Simulation summary

HfRhCuAl (space group F-43m), Sc substituting for Hf, 1 in 8 by r2SCAN => energy of substitution -0.17 eV